[Stillinger-Weber (force field)] Hg₄Zn₂S₃Se₃ (space group P3m1): elastic stiffness constant C44 = 22.78 GPa, νH = 0.332, longitudinal sound speed in the polycrystalline material = 3.772 km s⁻¹, transverse acoustic velocity vT in polycrystalline form = 1.890 km s⁻¹, Debye temperature ΘD from the average sound velocity = 216.6 K
[PET-OMat-S (machine-learned potential)] AgIrZn₂ (space group I4̄m2): elastic stiffness constant C44 = 18.83 GPa, νH = 0.422
[PET-MAD-S 1.6 (machine-learned potential)] BaZn₂AgGe (space group I4mm): elastic stiffness constant C44 = 26.67 GPa, νH = 0.315, longitudinal sound speed in the polycrystalline material = 3.537 km s⁻¹, transverse acoustic velocity vT in polycrystalline form = 1.839 km s⁻¹, Debye temperature ΘD from the average sound velocity = 217.5 K
[PET-OMat-S (machine-learned potential)] Hf₂Au₃Ag (space group P4mm): elastic stiffness constant C44 = 53.62 GPa, νH = 0.379
[optB88-vdW] Al5P2As2Bi (space group R3m): elastic stiffness constant C44 = 32.41 GPa, νH = 0.258, longitudinal sound speed in the polycrystalline material = 5.420 km s⁻¹, transverse acoustic velocity vT in polycrystalline form = 3.097 km s⁻¹, Debye temperature ΘD from the average sound velocity = 354.9 K
[GFN1-xTB (tight binding)] Ga₄BAs₅ (space group R3m): elastic stiffness constant C44 = 29.51 GPa, νH = 0.298, empirical Vickers hardness estimate = 4.792 GPa, longitudinal sound speed in the polycrystalline material = 4.666 km s⁻¹, transverse acoustic velocity vT in polycrystalline form = 2.503 km s⁻¹, Debye temperature ΘD from the average sound velocity = 298.0 K
[PBEsol] BeMgSn2Sb4 (space group I-42m): elastic stiffness constant C44 = 28.15 GPa, νH = 0.299, longitudinal sound speed in the polycrystalline material = 3.803 km s⁻¹, transverse acoustic velocity vT in polycrystalline form = 2.037 km s⁻¹, Debye temperature ΘD from the average sound velocity = 216.1 K
[PET-OMat-S (machine-learned potential)] MoNi2Zn (space group P4/mmm): elastic stiffness constant C44 = 121.7 GPa, νH = 0.304, longitudinal sound speed in the polycrystalline material = 5.685 km s⁻¹, transverse acoustic velocity vT in polycrystalline form = 3.014 km s⁻¹, Debye temperature ΘD from the average sound velocity = 431.2 K
[PET-OMAD-S (machine-learned potential)] ZrTi₄NbN₆ (space group P3m1): elastic stiffness constant C44 = 188.6 GPa, νH = 0.264, longitudinal sound speed in the polycrystalline material = 8.437 km s⁻¹, transverse acoustic velocity vT in polycrystalline form = 4.779 km s⁻¹, Debye temperature ΘD from the average sound velocity = 736.9 K
[PBEsol] HfRhCuAl (space group F4̄3m): elastic stiffness constant C44 = 55.11 GPa, ħω_p (directional average) = 4.456 eV, directionally averaged resistivity–mean free path product = 11.20 10⁻¹⁶ Ω m², νH = 0.390, longitudinal sound speed in the polycrystalline material = 4.703 km s⁻¹, transverse acoustic velocity vT in polycrystalline form = 2.000 km s⁻¹
[PET-MAD-S 1.6 (machine-learned potential)] ordered In₀.₅Al₀.₅P₀.₇₅Sb₀.₂₅ (space group R3m): elastic stiffness constant C44 = 26.46 GPa, νH = 0.291, empirical Vickers hardness estimate = 4.664 GPa, longitudinal sound speed in the polycrystalline material = 5.056 km s⁻¹, transverse acoustic velocity vT in polycrystalline form = 2.743 km s⁻¹, Debye temperature ΘD from the average sound velocity = 310.8 K
[SevenNet-0 (machine-learned potential)] KLaZr2O6 (space group P4/mmm): elastic stiffness constant C44 = 63.11 GPa, νH = 0.290, longitudinal sound speed in the polycrystalline material = 7.120 km s⁻¹, transverse acoustic velocity vT in polycrystalline form = 3.873 km s⁻¹, Debye temperature ΘD from the average sound velocity = 526.4 K
[PET-OMat-S (machine-learned potential)] ordered In₀.₅Ga₁.₅NAs (space group P3m1): elastic stiffness constant C44 = 25.45 GPa, νH = 0.362, empirical Vickers hardness estimate = 3.371 GPa, longitudinal sound speed in the polycrystalline material = 4.262 km s⁻¹, transverse acoustic velocity vT in polycrystalline form = 1.983 km s⁻¹, Debye temperature ΘD from the average sound velocity = 252.1 K
[PBEsol] Ba₃La (space group Fm3̄m): elastic stiffness constant C44 = 14.40 GPa, νH = 0.195, longitudinal sound speed in the polycrystalline material = 2.377 km s⁻¹, transverse acoustic velocity vT in polycrystalline form = 1.463 km s⁻¹, Debye temperature ΘD from the average sound velocity = 130.9 K
[PBEsol] Cd₂Si (space group Fm3̄m): elastic stiffness constant C44 = 18.54 GPa, νH = 0.373, longitudinal sound speed in the polycrystalline material = 3.642 km s⁻¹, transverse acoustic velocity vT in polycrystalline form = 1.637 km s⁻¹, Debye temperature ΘD from the average sound velocity = 197.8 K
[LDA] ordered In₀.₇₅Ga₀.₂₅As₀.₂₅Sb₀.₇₅ (space group R3m): elastic stiffness constant C44 = 22.71 GPa, νH = 0.289, empirical Vickers hardness estimate = 3.758 GPa, longitudinal sound speed in the polycrystalline material = 3.814 km s⁻¹, transverse acoustic velocity vT in polycrystalline form = 2.076 km s⁻¹, Debye temperature ΘD from the average sound velocity = 220.2 K
[PBEsol] ordered Hg₀.₂₅Zn₀.₇₅S₀.₆₂₅Se₀.₃₇₅ (space group P3m1): elastic stiffness constant C44 = 20.06 GPa, νH = 0.337, longitudinal sound speed in the polycrystalline material = 4.196 km s⁻¹, transverse acoustic velocity vT in polycrystalline form = 2.083 km s⁻¹, Debye temperature ΘD from the average sound velocity = 249.2 K
[PBEsol] In4AlAsSb4 (space group R3m): elastic stiffness constant C44 = 20.06 GPa, νH = 0.295, empirical Vickers hardness estimate = 3.345 GPa, longitudinal sound speed in the polycrystalline material = 3.752 km s⁻¹, transverse acoustic velocity vT in polycrystalline form = 2.024 km s⁻¹, Debye temperature ΘD from the average sound velocity = 211.5 K
[PET-OMat-S (machine-learned potential)] Pt₅AlGa (space group P4/mmm): elastic stiffness constant C44 = 86.26 GPa, νH = 0.345, longitudinal sound speed in the polycrystalline material = 4.073 km s⁻¹, transverse acoustic velocity vT in polycrystalline form = 1.980 km s⁻¹, Debye temperature ΘD from the average sound velocity = 262.8 K
[MACE-MPA-0 (machine-learned potential)] SrPdNiZn (space group R3m): elastic stiffness constant C44 = 7.15 GPa, νH = 0.352
[MACE-MPA-0 (machine-learned potential)] Ti₄GaN₂S (space group P6̄m2): elastic stiffness constant C44 = 118.6 GPa, νH = 0.235, longitudinal sound speed in the polycrystalline material = 7.713 km s⁻¹, transverse acoustic velocity vT in polycrystalline form = 4.540 km s⁻¹, Debye temperature ΘD from the average sound velocity = 643.1 K
[PET-OMat-S (machine-learned potential)] TaMo₅Pt₂ (space group P4̄m2): elastic stiffness constant C44 = 51.95 GPa, νH = 0.358, longitudinal sound speed in the polycrystalline material = 4.993 km s⁻¹, transverse acoustic velocity vT in polycrystalline form = 2.350 km s⁻¹, Debye temperature ΘD from the average sound velocity = 312.6 K
[SevenNet-l3i5 (machine-learned potential)] BeLiVO₄ (space group I4̄): elastic stiffness constant C44 = 40.31 GPa, νH = 0.229, longitudinal sound speed in the polycrystalline material = 6.045 km s⁻¹, transverse acoustic velocity vT in polycrystalline form = 3.586 km s⁻¹, Debye temperature ΘD from the average sound velocity = 521.5 K
[PET-OMat-S (machine-learned potential)] FePd (space group I4₁/amd): elastic stiffness constant C44 = 74.82 GPa, νH = 0.368